Simulation summary

| Compound | Symmetry | Functional | Result |
|---|---|---|---|
| CuFe₂S₆ | Pnnm | PBE | atomic volume 14.5 Å3/atom |
| CaLu₂Ag₂S₅ | Cm | r2SCAN | ΔEf -1.68 eV atom⁻¹ |
| AlTaO4 | P2/c | r2SCAN | bulk modulus B 231 GPa |
| K2CoO3 | Cmme | r²SCAN+U | magnetic moment 0.00 μ_B/atom |
| KLiS₂O₇ | C2 | HSE06 | calculated electronic band gap 7.34 eV |
| FeGeP₂ | Pna2₁ | r2SCAN | magnetic moment 0.00 μ_B/atom |
| LiFePt₂ | I4/mmm | r2SCAN | density 13.95 g/cm3; crystal binding energy relative to isolated atoms 4.90 eV atom⁻¹; D(EF) 0.301 per eV per atom |
| Ni7O8 | P4/mmm | r²SCAN+U | largest atomic magnetic moment 1.69 Bohr magnetons; Js 0.00 T; magnitude of the spin polarization at the Fermi level 0.0 %; energy by which FM order is favored over the best competing order -61 meV per magnetic atom |
| SrMn₂O₄ | P-1 | r²SCAN+U+rVV10 | ΔEf -2.39 eV atom⁻¹ |
| Mg₂FeOsO₆ | R3 | r²SCAN+U | ΔEf -2.09 eV atom⁻¹ |
| CsTlO | C2/m | r²SCAN+rVV10 | ΔEf -1.13 eV atom⁻¹ |
| Cs₂CuSb | Cmcm | r²SCAN+rVV10 | calculated electronic band gap 1.38 eV |